With RPBE//r2SCAN+rVV10, we obtain for the reaction Ru(PhEt)(Et-chd) → RuC8H12* + C8H10* (Ru(PhEt)(Et-chd) = (1-ethyl-1,4-cyclohexadiene)(ethylbenzene)ruthenium) on clean Cu(111) (1.48 nm² surface unit cell) (remark: not checked against measurements; a structure isn't fully relaxed) a reaction energy (from the separated reactants to the adsorbed products, with the surface annealed) of 0.89 eV.

With transition-state theory on optB88-vdW//r2SCAN+rVV10, we obtain for the reaction Zr(NMe2)4 → Zr(NMe2)3* + NMe2* (Zr(NMe2)4 = tetrakis(dimethylamido)zirconium) at a full inhibitor layer of butanethiol (bound by BuSH → C4H9S* + ½ H2; 6.1 per nm²), less one molecule per cell, on clean W(110) (1.48 nm² surface unit cell, gas-phase pressure of 10 Pa) (remark: not checked against measurements; a surface atom is drawn up, over an unknown barrier; from a constrained structure, not a true saddle; the reference layer relaxed to a lower form; with estimated vibrations) a log10 of the rate constant of the reaction from the adsorbed state in s⁻¹ (250 °C) of -43.3.

Calculations on the reaction MoCl5 → MoCl4* + Cl* at a full inhibitor layer of bis(dimethylamino)dimethylsilane (bound by SiMe2(NMe2)2 → SiC4H12N* + C2H6N*; 1.3 per nm²) on pristine cubic TaN(100), distorted (1.54 nm² surface unit cell, gas-phase pressure of 10 Pa) with transition-state theory on optB88-vdW//r2SCAN+rVV10 (remark: not checked against measurements; its electronic state is in doubt; the ideal slab's distortion is peculiar to this cell; the product can fall back, so it assumes a further step that takes 1 s; with estimated vibrations) yield a log10 of the net rate per site in s⁻¹, ignoring competing reactions (250 °C) of -4.5, a log10 of the net rate per site in s⁻¹, ignoring competing reactions (400 °C) of -3.5 and a log10 of the net rate per site in s⁻¹, ignoring competing reactions (550 °C) of -2.9.

With transition-state theory on r2SCAN+rVV10, we obtain for the reaction [C4H9S]* + InCp → C5H5* + [C4H9S]In (InCp = (cyclopentadienyl)indium) at a full inhibitor layer of butanethiol (bound by BuSH → C4H9S* + ½ H2; 5.9 per nm²) on clean Mo(110) (1.54 nm² surface unit cell, gas-phase pressure of 10 Pa) (remark: not checked against measurements; a higher saddle may lie on the way; an unconfirmed saddle; the separated products may be too high; with estimated vibrations) a log10 of the net rate per site in s⁻¹, ignoring competing reactions (150 °C) of -23.9, a log10 of the net rate per site in s⁻¹, ignoring competing reactions (250 °C) of -19.4 and a log10 of the net rate per site in s⁻¹, ignoring competing reactions (350 °C) of -16.3.

With r2SCAN+rVV10, we obtain for the reaction [C8H17O3P]H* + MoCl5 → [C8H17O3P]MoCl4* + HCl at a full inhibitor layer of octylphosphonic acid (bound by OctPO3H2 → PC8H18O3* + ½ H2; 5.0 per nm²) on bare TiN(100) (1.78 nm² cell) a Bader charge of the reacting O atom at the transition state of -1.48 e, a Bader charge of the reacting H atom at the transition state of 0.56 e, a Bader charge of the reacting Mo atom at the transition state of 1.68 e and a Bader charge of the reacting Cl atom at the transition state of -0.64 e.

Calculations on the reaction O-H* + WOCl4 → O-WOCl3* + HCl at a full inhibitor layer of (dimethylamino)trimethylsilane (bound by SiMe3(NMe2) + H* → SiC3H9* + C2H7N; 2.7 per nm²) on amorphous Al2O3 surface with an OH density of 7.2 nm⁻² (1.11 nm² surface unit cell, gas-phase pressure of 10 Pa) with transition-state theory on rev-vdW-DF2//r2SCAN+rVV10 (remark: not checked against measurements; one patch of a glass that a learned potential made; the slab has a lower form; with estimated vibrations) yield a Arrhenius activation energy of the reaction from the adsorbed state (400 °C) of 1.20 eV, a log10 of the rate constant of the reaction from the adsorbed state in s⁻¹ (400 °C) of 3.0, a log10 of the reverse rate constant in s⁻¹ (400 °C) of 10.2 and a log10 of the reaction probability per collision (400 °C) of -10.5.

Calculations on the reaction O-[C3H9Si]* + Ir(MeCp)(chd) → O-Ir(chd)* + [C3H9Si]MeCp (Ir(MeCp)(chd) = (1,3-cyclohexadiene)(methylcyclopentadienyl)iridium) at a full inhibitor layer of (dimethylamino)trimethylsilane (bound by SiMe3(NMe2) + H* → SiC3H9* + C2H7N; 2.8 per nm²) on amorphous SiO2 surface with an OH density of 4.1 nm⁻² (1.45 nm² surface unit cell, gas-phase pressure of 10 Pa) with transition-state theory on optB88-vdW//r2SCAN+rVV10 (remark: not checked against measurements; from a constrained structure, not a true saddle; one patch of a glass that a learned potential made; the slab has a lower form; with estimated vibrations) yield a log10 of the rate constant of the reaction from the adsorbed state in s⁻¹ (250 °C) of -29.6.

With transition-state theory on optB88-vdW//r2SCAN+rVV10, we obtain for the reaction [C6H4N3]* + HfCp(NMe2)3 → NMe2* + [C6H4N3]Hf(C5H5)(NMe2)2* (HfCp(NMe2)3 = (cyclopentadienyl)tris(dimethylamido)hafnium) at a full inhibitor layer of benzotriazole (bound by benzotriazole + OH* → C6H4N3* + H2O; 4.2 per nm²) on amorphous HfO2 surface with an OH density of 6.7 nm⁻² (1.19 nm² surface unit cell, gas-phase pressure of 10 Pa) (remark: not checked against measurements; a higher saddle may lie on the way; from a constrained structure, not a true saddle; one patch of a glass that a learned potential made; with estimated vibrations) a Arrhenius activation energy of the reaction from the adsorbed state (250 °C) of 2.82 eV, a log10 of the rate constant of the reaction from the adsorbed state in s⁻¹ (250 °C) of -19.0 and a log10 of the reaction probability per collision (250 °C) of -27.8.

With transition-state theory on rev-vdW-DF2//r2SCAN+rVV10, we obtain for dimethylbis(methylcyclopentadienyl)hafnium adsorbed on a full inhibitor layer of (dimethylamino)trimethylsilane (bound by SiMe3(NMe2) → SiC5H14N* + ½ H2; 1.9 per nm²) on bare Ru(0001) (1.57 nm² cell) (remark: not checked against measurements; with estimated vibrations) a log10 of the rate constant of molecular desorption in s⁻¹ (150 °C) of 11.9.

Calculations on the reaction O-H* + MoCl5 → O-MoCl4* + HCl on Si0.5Ge0.5(100) with Si-OH and Ge-H on every dimer, zigzagging between the two sides of the row (1.22 nm² surface unit cell) with r2SCAN+rVV10 (remark: not checked against measurements; one random arrangement of the alloy) yield a reaction energy (from the separated reactants to the adsorbed products) of -1.23 eV, a reaction energy (from the separated reactants to the separated products) of -0.87 eV and a desorption energy of the gaseous product of 0.36 eV.

With r2SCAN+rVV10, we obtain for the reaction Ru(EtCp)2 → C14H17Ru* + H* (by C-H scission; Ru(EtCp)2 = bis(ethylcyclopentadienyl)ruthenium) at a full inhibitor layer of aniline (bound by aniline → C6H6N* + ½ H2; 4.3 per nm²), less one molecule per cell, on clean NiAl (110) facet (0.92 nm² surface unit cell) a reacting C-H distance at the transition state of 1.68 Å, a reacting H-Al distance at the transition state of 1.81 Å and a reacting C-Al distance at the transition state of 2.27 Å.

With rev-vdW-DF2//r2SCAN+rVV10, we obtain for the reaction HfCl4 → HfCl3* + Cl* at a full inhibitor layer of trimethoxy(propyl)silane (bound by Si(nPr)(OMe)3 → SiC6H15O3* + ½ H2; 1.4 per nm²), less one molecule per cell, on clean Co(0001) (1.47 nm² surface unit cell) (remark: not checked against measurements) a reaction energy (from the separated reactants to the adsorbed products) of -1.99 eV.

With transition-state theory on r2SCAN+rVV10, we obtain for the reaction O-H* + Hf(MeCp)2Me(OMe) → O-Hf(MeCp)2Me* + MeOH (Hf(MeCp)2Me(OMe) = methoxo(methyl)bis(methylcyclopentadienyl)hafnium) on amorphous InGaZnO4 surface with an OH density of 6.9 nm⁻² (1.16 nm² surface unit cell, gas-phase pressure of 10 Pa) (remark: this method missed its lab check on sticking probabilities; one patch of a glass that a learned potential made; the slab has a lower form; with estimated vibrations) a Arrhenius activation energy of the reaction from the adsorbed state (250 °C) of 0.48 eV, a log10 of the prefactor of the reaction from the adsorbed state in s⁻¹ (250 °C) of 13.7, a log10 of the rate constant of the reaction from the adsorbed state in s⁻¹ (250 °C) of 9.0, a log10 of the reverse rate constant in s⁻¹ (250 °C) of 4.7 and a log10 of the reaction probability per collision (250 °C) of 0.0.

Calculations on bis(ethylcyclopentadienyl)ruthenium adsorbed on Ge(100)-(2×1):H with one H per dimer atom (1.28 nm² surface unit cell) with transition-state theory on optB88-vdW//r2SCAN+rVV10 (remark: not checked against measurements) yield a Arrhenius activation energy of molecular desorption (250 °C) of 0.76 eV, a log10 of the rate constant of molecular desorption in s⁻¹ (150 °C) of 8.3, a log10 of the rate constant of molecular desorption in s⁻¹ (250 °C) of 10.0, a log10 of the rate constant of molecular desorption in s⁻¹ (350 °C) of 11.2 and a log10 of the rate constant of molecular desorption in s⁻¹ (450 °C) of 12.0.

With r2SCAN+rVV10, we obtain for the reaction O-H* + Hf(MeCp)2Me(OMe) → O-Hf(MeCp)2Me* + MeOH (Hf(MeCp)2Me(OMe) = methoxo(methyl)bis(methylcyclopentadienyl)hafnium) on amorphous Si2N2O with surface coverages of 1.7 nm⁻² for NH2, 3.4 nm⁻² for OH and 3.4 nm⁻² for NH (1.18 nm² surface unit cell) (remark: one patch of a glass that a learned potential made; the slab has a lower form) a Bader charge of the reacting H atom at the transition state of 0.65 e and a Bader charge of the reacting Hf atom at the transition state of 2.27 e.

Calculations on the reaction Si-H* + HfCl4 → Si-Cl* + HfHCl3 on Si(110) at 1 ML H coverage (one H on every top-layer Si) (1.25 nm² surface unit cell) with r2SCAN+rVV10 yield a length of the new Si-Cl bond in the product of 2.09 Å.

Calculations on tris(acetylacetonato)ruthenium adsorbed on hydroxylated m-ZrO2(-111) with 4.5 × 10¹⁴ bridging OH/cm² (1.33 nm² surface unit cell) with r2SCAN+rVV10 (remark: a lower, reacted state exists) yield a shortest distance from the molecule's O to the surface's H of 1.96 Å and a net Bader charge of the adsorbed molecule of -0.03 e.

With transition-state theory on r2SCAN+rVV10, we obtain for the reaction C4H10O3P* + H2O → BuPO3H2 + OH* at a full inhibitor layer of butylphosphonic acid (bound by BuPO3H2 + OH* → PC4H10O3* + H2O; 3.4 per nm²) on amorphous MoO3 slab with a surface OH density of 4.1 per nm², modeling the native oxide on molybdenum (1.46 nm² surface unit cell, gas-phase pressure of 10 Pa) (remark: this method missed its lab check on layers' densities and losses; from a constrained structure, not a true saddle; one patch of a glass that a learned potential made; with estimated vibrations) a log10 of the net rate per site in s⁻¹, ignoring competing reactions (150 °C) of -8.7, a log10 of the net rate per site in s⁻¹, ignoring competing reactions (250 °C) of -6.4, a log10 of the net rate per site in s⁻¹, ignoring competing reactions (350 °C) of -4.9 and a log10 of the net rate per site in s⁻¹, ignoring competing reactions (450 °C) of -3.7.

With r2SCAN+rVV10, we obtain for the reaction Ru(dmpd)* + H2 → RuH* + Hdmpd on amorphous Si3N4 with 4.3 NH2 and 4.3 NH per nm², carrying the product of N-H* + Ru(dmpd)2 → N-Ru(dmpd)* + Hdmpd (1.16 nm² surface unit cell) (remark: its edge-sharing tetrahedra may be unusually reactive; one patch of a glass that a learned potential made; the precursor's own reaction is doubtful; the slab has a lower form) a length of the new Ru-H bond in the product of 1.62 Å.

Calculations on the reaction [C2H3O2]* + Hf(NMe2)4 → NMe2* + [C2H3O2]Hf(NMe2)3* (Hf(NMe2)4 = tetrakis(dimethylamido)hafnium) at a full inhibitor layer of acetic acid (bound by AcOH → C2H3O2* + H*; 3.2 per nm²) on pristine C54-TiSi2(001) (1.57 nm² surface unit cell) with optB88-vdW//r2SCAN+rVV10 (remark: not checked against measurements; the slab has a lower form) yield a reaction energy (from the separated reactants to the adsorbed products) of -0.64 eV.